Simulation summary

* amorphous GeSbSe (atomic ratio Ge:Sb:Se = 10:24:66): r²SCAN (remark: a learned potential made the glass) ε(0) 17.664
* amorphous Hf<sub>29.9</sub>La<sub>4.9</sub>O<sub>61.3</sub>N<sub>3.9</sub>: r²SCAN (remark: a learned potential made the glass) ε(0) 21.054
* amorphous In<sub>12</sub>Zn<sub>10.5</sub>Sn<sub>8.9</sub>Si<sub>7.4</sub>O<sub>61.2</sub>: r²SCAN (remark: a learned potential made the glass) ε(0) 11.961
* amorphous Al66Si28Hf6 oxynitride with 26% N: r²SCAN (remark: a learned potential made the glass) ε(0) 8.686
* amorphous Si32As24Se44: r²SCAN (remark: a learned potential made the glass) ε(0) 7.882
* amorphous Si<sub>18.8</sub>B<sub>17.4</sub>O<sub>63.8</sub>: r²SCAN (remark: a learned potential made the glass) ε(0) 3.611
* amorphous Hf<sub>17.1</sub>La<sub>8.1</sub>Nb<sub>6.7</sub>Zr<sub>1.7</sub>O<sub>66.4</sub>: r²SCAN (remark: a learned potential made the glass) ε(0) 19.653
* amorphous Al<sub>29.9</sub>Hf<sub>4.2</sub>Ti<sub>4.2</sub>O<sub>61.7</sub>: r²SCAN (remark: a learned potential made the glass) ε(0) 11.314
* amorphous La<sub>17</sub>Ga<sub>10.5</sub>W<sub>5.1</sub>Si<sub>3.6</sub>O<sub>63.8</sub>: r²SCAN (remark: a learned potential made the glass) ε(0) 17.589
* amorphous Ge<sub>19.7</sub>Ti<sub>13.7</sub>O<sub>66.7</sub>: r²SCAN (remark: a learned potential made the glass) ε(0) 10.463
* amorphous Hf<sub>27.7</sub>Si<sub>8.3</sub>O<sub>48</sub>N<sub>16</sub>: r²SCAN (remark: a learned potential made the glass) ε(0) 17.434
* non-crystalline Si₀.₇₂Ca₀.₁₆P₀.₀₆Ti₀.₀₆O₁.₈₇: r²SCAN (remark: a learned potential made the glass) ε(0) 5.648
* amorphous GeTeSe (atomic ratio Ge:Te:Se = 24:26:50): r²SCAN+rVV10 (remark: a learned potential made the glass) static permittivity ε<sub>s</sub> 11.9
* amorphous In<sub>21.3</sub>Sn<sub>10.2</sub>Ga<sub>6.5</sub>O<sub>62</sub>: r²SCAN (remark: a learned potential made the glass) ε(0) 15.392
* amorphous BN:H (51 at.% B, 32 at.% N and 17 at.% H, 2.584 g/cc): r²SCAN (remark: a learned potential made the glass) ε(0) 8.553
* amorphous Ge46As18Se36: r²SCAN (remark: a learned potential made the glass) ε(0) 19.567
* amorphous GeTeSe (atomic ratio Ge:Te:Se = 50:19:31): r²SCAN (remark: a learned potential made the glass) ε(0) 27.159
* amorphous Si<sub>33.7</sub>B<sub>1.8</sub>O<sub>53.6</sub>N<sub>11</sub>: r²SCAN (remark: a learned potential made the glass) ε(0) 4.343
* amorphous B<sub>12.8</sub>Ge<sub>12.1</sub>Si<sub>10.6</sub>O<sub>64.5</sub>: r²SCAN (remark: a learned potential made the glass) ε(0) 4.365
* amorphous Si50B34Zr16 oxynitride with 5% N: r²SCAN (remark: a learned potential made the glass) ε(0) 5.722
* amorphous Zn65Ge23Ga12 oxide: r²SCAN (remark: a learned potential made the glass) ε(0) 10.827
* amorphous Hf<sub>10.6</sub>Al<sub>9.9</sub>Ti<sub>8.9</sub>Ta<sub>4.8</sub>O<sub>65.8</sub>: r²SCAN (remark: a learned potential made the glass) ε(0) 17.685
* amorphous Si84Ca16 oxide: r²SCAN (remark: a learned potential made the glass) ε(0) 5.154
* amorphous GeSbSeS (atomic ratio Ge:Sb:Se:S = 32:20:28:20): r²SCAN (remark: a learned potential made the glass) ε(0) 20.070